[HSEsol] Cd2ZnGaSi2As5S in P1: bandgap calculated with spin–orbit coupling (SOC) = 1.86 eV, energy above the convex hull of competing phases = 27 meV per atom
[HSE06] MnGe7O16 in Cmmm: bandgap calculated with spin–orbit coupling (SOC) = 3.17 eV, density ρ = 6.12 g/cm^3, energy above the convex hull of competing phases = 0 meV per atom
[HSE06] LiMg6Ga2AlTe9 in C222: bandgap calculated with spin–orbit coupling (SOC) = 1.03 eV
[HSE06] Tl4HfTiO6 in Amm2: bandgap calculated with spin–orbit coupling (SOC) = 2.24 eV, density ρ = 7.27 g/cm^3, energy above the convex hull of competing phases = 13 meV per atom
[r2SCAN] MgBe3Te4 in Pmn21, temperature: 300, carriers: holes, doping: 19: bandgap calculated with spin–orbit coupling (SOC) = 2.43 eV
[r2SCAN+U] CdMn7In16O32 in P-43m: bandgap calculated with spin–orbit coupling (SOC) = 1.34 eV
[derived from HSE06 and from r2SCAN's bands fitted to HSE06's (with spin-orbit coupling)] CO2 in P42/mnm, temperature: 300, bands: hse06, carriers: electrons, doping: 19: bandgap calculated with spin–orbit coupling (SOC) = 8.40 eV
[HSE06] Ag3Ir5S9 in R-3: bandgap calculated with spin–orbit coupling (SOC) = 1.82 eV, density ρ = 8.13 g/cm^3, energy above the convex hull of competing phases = 48 meV per atom
[r2SCANh] RbHf6(CN2)2F21 in C2/m: bandgap calculated with spin–orbit coupling (SOC) = 4.81 eV, energy above the convex hull of competing phases = 38 meV per atom
[HSE06] Bi24V2O41 in P222: bandgap calculated with spin–orbit coupling (SOC) = 2.48 eV
[r2SCAN] Sr8Zr3TiGe4O24 in Pm-3m: bandgap calculated with spin–orbit coupling (SOC) = 3.51 eV
[derived from HSE06 and from r2SCAN's bands fitted to HSE06's (with spin-orbit coupling)] wurtzite BeTe in P63mc, temperature: 300, bands: hse06, carriers: holes, doping: 19: bandgap calculated with spin–orbit coupling (SOC) = 2.60 eV; vs experiment: BeTe (zinc blende, F-43m): band gap 2.8 eV (300 K, indirect, optical reflection)
[HSE06] Ac2MgO4 in I4/mmm: bandgap calculated with spin–orbit coupling (SOC) = 3.86 eV
[derived from HSE06 and from r2SCAN's bands fitted to HSE06's (with spin-orbit coupling)] InGaO3 in R-3, temperature: 300, bands: hse06, carriers: electrons, doping: 19: bandgap calculated with spin–orbit coupling (SOC) = 3.42 eV; vs experiment: InGaO3 (β-Ga2O3 type, C2/m): band gap 3.3 eV (approximate)
[derived from HSE06 and from r2SCAN's bands fitted to HSE06's (with spin-orbit coupling)] HgZnGa4O8 in F-43m, temperature: 300, bands: hse06, carriers: electrons, doping: 19: bandgap calculated with spin–orbit coupling (SOC) = 2.84 eV
[HSE06] Li8TaNb7O24 in R3: bandgap calculated with spin–orbit coupling (SOC) = 5.10 eV, density ρ = 5.01 g/cm^3, energy above the convex hull of competing phases = 1 meV per atom